Computed values

| crystal | space group | method | ΔEf [eV/atom] |
|---|---|---|---|
| Sr2ThS4 | Cmmm | GGA-PBEsol | -2.1 |